Simulation summary

- Ca3Pd4Sn2 (010) surface in C2/m, No. 12, 6.8 Å film: r²SCAN surface energy 1.0 J/m2
- Nb3WCN3 in P3m1, No. 156, B_N defect (site 1 of 3), 1 in 12: LDA density of states within about 0.4 eV of the Fermi level 0.261 states/eV per atom
- CsNa2F3 (010) surface in Immm, No. 71, 9.1 Å film: WC (remark: doubtful: it includes the strain energy of another functional's geometry) surface energy 0.3 J/m2
- MgHg2ZnTe4 in Cm, No. 8: r²SCAN volume 33 Å³/atom
- cesium carbonate (Cs2CO3) in P21/c, No. 14, V_O^× defect (site 2 of 3), 24-atom cell: DD-r2SCANH calculated widest gap near the Fermi level 4.814 eV, calculated gap between filled and empty levels 4.814 eV
- La2Ir3NiP4 in P-4m2, neutral P vacancy (site 1 of 3), 40-atom cell: PBEsol density of states within about 0.4 eV of the Fermi level 0.588 states/eV per atom
- Zn3MoN4 in Pmn21, No. 31, C_N defect (site 2 of 3), 1 in 16: PBEsol+SOC net spin moment of the cell 0.997 μB, largest spin moment on one atom 0.204 μB, largest orbital moment on one atom, in size 0.001 μB
- Fe6CoPt2Ni in P4mm, No. 99, Cu_Fe defect (next to 4 Fe and 8 Pt), 16.7% Cu: PBEsol density of states within about 0.4 eV of the Fermi level 0.865 states/eV per atom, spin polarisation near the Fermi level -30.62 %, net spin moment of the cell 16.19 μB, largest spin moment on one atom 2.888 μB
- Hf6InN in R-3, P substituting for N, 1 in 4: SOGGA11 density of states within about 0.4 eV of the Fermi level 0.857 states/eV per atom
- Ba3SiI2 (010) surface in Fddd, No. 70, 6.9 Å film: HSE06 calculated band gap 0.9 eV
- CsO4Br in I41/amd, No. 141, V_Br^× defect, 24-atom cell: SCAN calculated widest gap near the Fermi level 2.028 eV, calculated gap between filled and empty levels 0.521 eV
- MoFeRhNi in I-4m2, No. 119, Mo_Ni^× defect, 36-atom cell: r²SCAN density of states within about 0.4 eV of the Fermi level 0.711 states/eV per atom, spin polarisation near the Fermi level -14.22 %, net spin moment of the cell 23.29 μB, largest spin moment on one atom 2.876 μB
- alpha-lead dioxide, Mg_Pb defect, 12.5% Mg: r²SCAN lattice constant a 4.875 Å, lattice constant b 6.065 Å, lattice constant c 5.513 Å, mean distance from the doped site to its 6 nearest neighbours 2.076 Å, change in volume per atom -1.429 %
- Na2HgBr4 in Cmmm, No. 65, Hg_i^× defect, 28-atom cell, from the pure elements: PBEsol formation energy 0.5 eV
- CaNiAl (010) surface in Pbcm, No. 57, 11.2 Å film: HSE06 density of states within about 0.2 eV of the Fermi level 0.357 states/eV per atom
- lithium aluminum selenide (LiAlSe2) in I-42d, No. 122, (110) surface plane, 8.3 Å film: HSE06 mean distance to the nearest neighbour 2.372 Å, distance between the film's outermost nuclei 6.895 Å, shortest distance between two atoms 2.243 Å
- YRhAl4Ge2 (11-20) surface in R-3m, No. 166, 10.2 Å film: LDA (remark: doubtful) density of states within about 0.2 eV of the Fermi level 0.342 states/eV per atom
- Sn2Si6C5Ge3 in Pm, No. 6, V_Si^× defect (site 3 of 6), 32-atom cell, from the pure elements: PBEsol formation energy -1.5 eV
- TiNbWN3 in P-6, neutral W-on-Ti antisite, 36-atom cell, from the pure elements: PBEsol formation energy 2.9 eV
- barium hafnium sulfide (BaHfS3) in Cmmm, No. 65, I_S defect (6-fold site), 1 in 18: r²SCAN substitution energy 1.5 eV
- CsCl-type GdCu (110) surface, 14.6 Å film: HSE06 density of states within about 0.2 eV of the Fermi level 0.573 states/eV per atom, spin polarisation near the Fermi level 7.94 %, largest spin moment on one atom 7.274 μB
- Mg14NiSn in Amm2, No. 38, Sn_i^× defect, 32-atom cell: LAK density of states within about 0.4 eV of the Fermi level 0.369 states/eV per atom
- Rb2CdZn2S4 (010) surface in C2/m, No. 12, 5.8 Å film: PET-OMat-S+D3(BJ) (machine-learned potential) surface energy 0.7 J/m2
- Mg5Ni in P4/mmm, No. 123: PET-OMat-S (machine-learned potential) formation energy 0.0 eV/atom
- MgCd4S3Te2 (100) surface in I-4m2, No. 119, 4.3 Å film: AM05 calculated band gap 1.8 eV
- CoAlSi in F-43m, No. 216, Al_Si^× defect, 24-atom cell: r²SCAN mean outward shift of the defect site's first shell of neighbours 0.060 Å, largest shift of a host atom 0.060 Å
- SrPdAgSi2 in I-4m2, No. 119: HSE06 density of states within about 0.2 eV of the Fermi level 0.343 states/eV per atom
- TiFeCuAl (110) surface in F-43m, No. 216, 4.1 Å film: LDA (remark: doubtful: it includes the strain energy of another functional's geometry) surface energy 2.1 J/m2
- MoMn2Ga in P4/mmm, No. 123: SevenNet-0 (machine-learned potential) shear modulus (Hill average) 48.69 GPa, Young's modulus (Hill average) 130.2 GPa, elastic constant C11 158.9 GPa, elastic constant C12 106.9 GPa, elastic constant C13 110.1 GPa, elastic constant C33 257.7 GPa
- Zr2Ga in P63/mmc, (11-20) surface, 9.6 Å film: PBEsol density of states within about 0.2 eV of the Fermi level 1.117 states/eV per atom
- rhombohedral trinickel diselenide (10-10) surface, 8.6 Å film: LDA work function 5.0 eV
- LaAuAsH (11-20) surface in P3m1, No. 156, 8.7 Å film: PBEsol ionization energy 4.3 eV